Calculated properties

HfZrO4 [Pc], C on O's site next to Y on Zr's site, an ordered alloy, in its lowest form at each charge by DD-r²SCAN (remark: its two charges lie on unlike sites or axes; not checked against measurements) → transition level above valence band (+1/-1) 3.65 eV, pressure coefficient of the transition level's height above the valence band (+1/-1) 2 meV/GPa, pressure coefficient of the transition level's depth below the conduction band (+1/-1) 11 meV/GPa
CCHCHCO* → CCHCHC* + O* on Pt(111) by rev-vdW-DF2 (remark: this method missed its lab check) → activation barrier from the adsorbed reactant 2.43 eV
(100)-oriented Si0.5Ge0.5 with a bare surface (tilted dimers, p(2×2) superstructure), C atom (in C5MoO5; bonded to O and Mo; one of 5 alike) of reacted Mo(CO)6 (split into C5MoO5 (on Ge and Si) and CO (on Si)), coverage 0.82 per nm² by r²SCAN on r²SCAN+rVV10 geometries (remark: one random arrangement of the alloy; other products may be lower; less sure, as electrons probably drifted into a level that the hole pulls down) → Bader charge of C (with the core hole, counting its charge) 0.31 e, adsorbate's gain of Bader electrons with the core hole (which overstates the charge transfer) 0.46
m-zirconium dioxide, Nb-Sc pair (Nb_Zr–Sc_Zr), charge 0, atom: Sc with 7 O at 2.06 to 2.28 Å, part of the defect by r²SCAN ΔSCF (remark: such values missed their lab check, which had only other elements) → core-level Sc 2p binding-energy shift (relative to Sc on Zr's site at charge -1) 0.29 eV, initial-state part of the Sc 2p shift (relative to Sc on Zr's site at charge -1) 0.31 eV, final-state (screening) part of the Sc 2p shift (relative to Sc on Zr's site at charge -1) -0.02 eV
bare (10-10)-oriented GaN surface, ordered monolayer of the sulfonic acid C8H18O3S (R-SO3H → RSO3* + H*, R = octyl, H* on a surface anion), 4.06 molecules per nm², 2 per cell by BEEF-vdW on rev-vdW-DF2 geometries (remark: not checked against measurements) → reaction energy per molecule (from the uncoated surface and the gas, negative if favourable) -3.67 eV
one H2 molecule on free-standing graphene with a four-atom hole (one C and its three neighbours) by r²SCAN+rVV10 (remark: r2SCAN+rVV10 missed its lab check on the few such cases measured) → energy relative to the free gas (at the transition state for passing through) 1.05 eV, adsorption energy (in its physisorption well, negative if bound) -0.052 eV, barrier to pass through the sheet from its physisorption well 1.10 eV
cleavage of the Si–O bond by aqueous F⁻ in the SiF3-OSiH3 cluster model of SiO2, 4 further explicit waters, etchant at 1 mol/L, associative path by DLPNO-CCSD(T)/CBS//B3LYP-D4 plus ωB97M-V/SMD solvation (remark: this method missed its lab check) → Gibbs energy of the product complex relative to the separated reactants (25 °C) -20.2 kJ/mol
the aqueous cleavage of the Si-N bond of Si(CH2SiH3)(OH)2-NHSiH3 (a cluster model of SiCN) by HO2⁻ (keeping its O-O bond), 3 further explicit waters, etchant at 1 mol/L, associative path by PBE0-D3(BJ)/SMD//B3LYP-D4 (remark: this method missed its lab check) → Gibbs energy of the product complex relative to the separated reactants (25 °C) -17.3 kJ/mol
Si dangling bond (three Si back-bonds) near the interface of SiO2 on Si0.75Ge0.25(001) coherently strained to Si, 0.8 Å into the Si0.75Ge0.25 from interface 2, total charge 0, reaction: Si-H + NH3 → Si-NH2 + H2 by r²SCAN+rVV10 (remark: one path at one site in one model; not checked against measurements) → forward barrier 1.03 eV, reverse barrier 0.96 eV, reaction energy (final less initial state) 0.07 eV
diffusion of the pair of substitutional Ag and a vacancy on Ru sites along the Σ5 (310)[001] symmetric tilt grain boundary in CsCl-type RuAl by DFT (r2SCAN) (remark: not checked against measurements; a path might leave an antisite behind) → migration barrier (along [1-30]) 4.25 eV, migration barrier in the easiest direction minus the bulk's 0.19 eV, migration barrier in the easiest direction minus the bulk's, plus the segregation energy -0.83 eV
interstitial N near the a-HfO2/a-InGaZn4O7 interface, 0.6 Å into the amorphous HfO2 from interface 2, bonded to 3 O at charge +5, bonded to 1 Hf + 1 In + 1 O + 1 Zn at charge -1 by hybrid DFT (HSE06) (remark: one site in one model; includes a wider rearrangement of the stack; the defect moves or rebonds away from this site; not converged with the cell's size; its depth differs with its charge; this method missed its lab check) → transition level above valence band of amorphous InGaZn4O7 (+2/-1) 2.46 eV, transition level below conduction band of amorphous InGaZn4O7 (+2/-1) 0.01 eV, transition level above valence band of amorphous HfO2 (+2/-1) 2.46 eV, transition level below conduction band of amorphous HfO2 (+2/-1) 3.09 eV
Si(100)-(2×1), with one H on each dimer atom, etch step (*Si)SiBr3 + Br(g) → *Si• + SiBr4(g) (Br• breaking the last Si-Si back bond; once the site has reacted with 2 HBr), 1.18 nm² cell by r²SCAN+rVV10 → zero-point correction to the activation barrier (from the adsorbed state) -0.01 eV
Ti2AlN [No. 194], F at a vacancy trap on the Ti sublattice, F next to 1 Al and 2 Ti by DFT (r2SCAN) → vibrational energy ħω of F in the fixed host (lowest of three modes) 35 meV, vibrational energy ħω of F in the fixed host (middle of three modes) 39 meV, vibrational energy ħω of F in the fixed host (highest of three modes) 67 meV
Y,Cl-codoped t-ZrO2 (P42/nmc) with 3.12% Y on the cation sublattice and 1.56% Cl on the anion sublattice, stress-free, one quasi-random Zr31YO63Cl cell by HSE06 on r²SCAN+rVV10 geometries (remark: not checked against measurements) → highest filled level relative to the polar Pca21 phase's (aligned at the anions) -0.03 eV, lowest empty level relative to the polar Pca21 phase's (aligned at the anions) 0.18 eV
titanium disilicide (TiSi2) [No. 63], vacancy-mediated migration of In, on Si's site, paired with a vacancy of Si, axes a < c < b by DFT (r2SCAN) → Bader charge of In (in the lowest state) 0.03 e, magnetic moment of In (in the lowest state) 0 μB, relaxation volume (in the lowest state) 3.9 Å³, shortest In-Si distance (in the lowest state) 2.61 Å, shortest In-Ti distance (in the lowest state) 2.70 Å
reaction RhCp(CO)2* → Rh(cyclo[CCHCHCHCH])(CO)2* + H* on Si-terminated MnP-type RhSi(011) (axes b < a < c) by harmonic transition-state theory on optB88-vdW//rev-vdW-DF2 (remark: the same calculation in rev-vdW-DF2 missed its lab check on barriers; an adsorbate's ring lies on the surface, and has nearly left its metal) → log10 of the backward rate constant in s⁻¹ (300 °C, per site at unit coverages) -2.5
wurtzite AlN [P63mc], Au on Al's site, charge -1, spin 1/2, about C3v symmetry, nucleus: Au with 4 N at 2.15 to 2.20 Å, part of the defect and with the most spin by PBEsol on HSE06 geometries → net spin on the atom (in its Voronoi cell) 0.354 electrons
gaseous GeCl2(NH2)2, name: diaminodichlorogermane by G0W0@ωB97X-D3(BJ)//ωB97X-D3(BJ) → binding energy of occupied level 1 (counted from the highest, with levels of like energy grouped) 10.8 eV, binding energy of occupied level 2 (counted from the highest, with levels of like energy grouped) 11.6 eV, binding energy of occupied level 3 (counted from the highest, with levels of like energy grouped) 12.0 eV, binding energy of occupied level 4 (counted from the highest, with levels of like energy grouped) 12.2 eV, binding energy of occupied level 5 (counted from the highest, with levels of like energy grouped) 12.3 eV, binding energy of occupied level 6 (counted from the highest, with levels of like energy grouped) 13.7 eV
α-aluminum oxide [No. 167], substitutional Au on the Al site, net spin 1 μB at charge -1 and 0 μB at charge -2 by DFT (r2SCAN) (remark: this method missed its lab check) → transition level above valence band (-1/-2) 3.44 eV, transition level below conduction band (-1/-2) 3.71 eV
adsorbed MoOCl4 on Mo(321) with preadsorbed B at 16.2 atoms/nm², 1.11 nm² cell by r²SCAN+rVV10//rev-vdW-DF2 (remark: the same calculation in rev-vdW-DF2 missed its lab check on clean surfaces; it may split as it lands; the search may have missed a lower arrangement of the layer) → adsorption energy (negative if bound) -4.00 eV, change in adsorption energy from the clean surface (positive if weaker) 3.59 eV
amorphous In-Ga oxide (In:Ga = 1:1), O atom (neighbours Ga at 1.96 Å (which has 4 O), Ga at 2.00 Å (4 O), In at 2.15 Å (5 O), In at 2.23 Å (6 O); 2.98 Å from the defect) at an O vacancy (charge +2; the missing O was bonded to 1 In and 2 Ga; nearest metals In at 2.2 Å, Ga at 2.4 Å, Ga at 2.8 Å, In at 2.9 Å and In at 3.4 Å), 1 eV broadening, energy scale calibrated to ZnO's measured peak by r²SCAN with a full core hole (remark: not checked against measurements; a learned potential made the glass; includes a lasting rearrangement of the glass) → peak cross-section of the O K-edge absorption (1st of 2 peaks) 2.09 Mb, peak cross-section of the O K-edge absorption (2nd of 2 peaks) 0.69 Mb
Pd at the coincidence interface of Ru(0001) with Al-terminated α-Al2O3(0001), most stable site, one solute atom per 0.76 nm², matched at 3:1 surface cells, rotated by 30°, Al2O3 strained by -1.6% and -1.6% by DFT (r2SCAN) (remark: an idealized interface, with no sites tried inside the Al2O3) → shortest Pd-O distance from the solute 2.37 Å, shortest Pd-Al distance from the solute 2.49 Å, shortest Pd-Ru distance from the solute 2.65 Å, Voronoi volume of the Pd solute 13.9 Å³
the reaction HI* → H* + I* on Ru(0001) precovered with 11.8 O per nm², 1.02 nm² cell by rev-vdW-DF2 (remark: this method missed its lab check on clean surfaces' barriers; the saddle is mainly another motion than the bond's breaking) → activation barrier from the adsorbed reactant 0.23 eV, reverse activation barrier from the separately adsorbed products 1.00 eV
aqueous reaction H3PO4 + Al(OH)2(OAlCl2(H2O))(H2O) → P(O)(OH)2(OAlCl2(H2O)) + Al(OH)3(H2O), undissociated molecules at 1 mol/L in pure water, no explicit solvent by ωB97M-V/C-PCM//B3LYP-D4 (remark: checked against only a few measurements) → Gibbs energy of reaction at 25 °C 12.1 kJ/mol
IrO2 [P42/mnm], Bi migration by the vacancy mechanism, on Ir's site, paired with a vacancy of Ir by DFT (r2SCAN) (remark: not checked against measurements) → solute-vacancy binding energy (positive if they attract) 0.56 eV
zirconium orthosilicate (ZrSiO4) [No. 141], substitutional F on the O site, charge 0, spin 1/2, about Cs symmetry, nucleus: Zr with 7 O at 2.06 to 2.28 Å and 1 F at 2.28 Å, 3.91 Å from the atom with the most spin by PBEsol on HSE06 geometries (remark: this charge is never the stable one) → net spin on the atom (in its Voronoi cell) 0.045 electrons
Pbcn TiO2 (100) slab model (α-PbO2 prototype, 6 cation layers, no substrate), indexed on a 4.5 × 5.5 × 4.9 Å cell, with 1 HF taken up on each face per 27 Å² cell by r²SCAN+rVV10 (remark: not checked against measurements) → mean bond length of F bound to 1 cation (at the surface) 1.81 Å, mean Bader charge of F bound to 1 cation (at the surface) -0.67 e, mean bond length of O bound to 2 cations (at the surface) 1.82 Å, mean Bader charge of O bound to 2 cations (at the surface) -1.00 e, mean bond length of O bound to 3 cations (at the surface) 1.97 Å, mean Bader charge of O bound to 3 cations (at the surface) -1.17 e
Rh(100) surface carrying 0.9 adsorbed hydrogen atoms per nm², with no termination before adsorption, reaction H(g) → H(surface), 1.15 nm² cell by RPBE//r²SCAN+rVV10 (remark: r2SCAN+rVV10 missed its lab check) → mean reaction energy (from zero up to this coverage) -2.63 eV
Ti2CN [No. 141], interstitial B atom, under 1 bar each of B2H6 and H2, if no compound forms by r²SCAN+rVV10 on rescaled r²SCAN geometries (remark: not checked against measurements) → log10 of the solubility in B atoms per host atom (100 °C) -44.0, log10 of the solubility in B atoms per host atom (400 °C) -22.1, log10 of the solubility in B atoms per host atom (800 °C) -11.8
the aqueous conversion of [Ru(C2H4NO2)(OH)3(H2O)] (octahedral, triplet, ligand bound by 1 amine N and 1 carboxyl O) to [Ru(C2H4NO2)(OH)3(H2O)2] (octahedral, singlet, ligand bound by 1 amine N), balanced by liquid water; ligand, in any protonation state: glycinate by r²SCAN-D4/SMD//B3LYP-D4 with no outer waters (remark: not checked against measurements) → standard Gibbs energy change at 25 °C 55.6 kJ/mol
β-gallium(III) oxide [No. 12], vacancy-H pair (Vac_Ga–H_i), on the Ga site with 4 O neighbours at a mean 1.84 Å, net spin 1 μB at charge -1 and 0 μB at charge -2, in a metastable form at charge -1 by DFT (r2SCAN) (remark: such values missed their lab check) → effective phonon energy (charge -1, along the -1/-2 configuration coordinate) 30 meV, relaxation energy (charge -2, from the geometry of charge -1) 1.05 eV, Huang Rhys factor (charge -2, from the geometry of charge -1) 23, effective phonon energy (charge -2, along the -1/-2 configuration coordinate) 40 meV, emission width at 0 K (electron capture at charge -1) 0.57 eV
cadmium selenide (CdSe) [No. 186], wurtzite structure, in shear on (10-10) along [-12-10], other stresses relaxed by RPBE (remark: the same calculation in r2SCAN missed its lab check) → ideal shear strength (first peak of the true stress) 2.56 GPa